Computed values

According to G0W0@r²SCAN (with r²SCAN's spin-orbit coupling added), Ga<sub>2</sub>MgGeN<sub>4</sub> [Pmn2<sub>1</sub>] has a computed G0W0+SOC direct band gap of 3.99 eV and a computed G₀W₀+SOC gap difference E<sub>g</sub>(direct) − E<sub>g</sub>(fundamental) of 0.00 eV.